Crystal & Symmetry & System & Functional & Remark & Result \\
\hline
V$_{5}$S$_{8}$ (pentavanadium octasulfide) & #12 & point defect $\mathrm{Mn_{V}}$ (site 3 of 3), site fraction 1/10 & GGA-PBEsol & - & near-E$_{F}$ spin polarization 17.15 %; total magnetic moment per cell 5.089 μB; maximum local spin moment 1.586 μB \\
intermetallic Fe$_{4}$Al$_{3}$(001) surface & #139 & 9.8 Å thick film & GGA-PBEsol & doubtful & near-E$_{F}$ spin polarization -26.53 % \\